First-principles data

Compound, Case, Functional, Remark, Nearest-neighbour distance of C [Å], Coordination of C
one additional C atom incorporated in an amorphous W36Si14N50 matrix, "arithmetic mean over the sampled cells, lowest-energy position", DFT (r2SCAN), "a most stable site has a host atom moved to another place, and a lower one may have been missed; a learned potential made the glass", 1.84, 5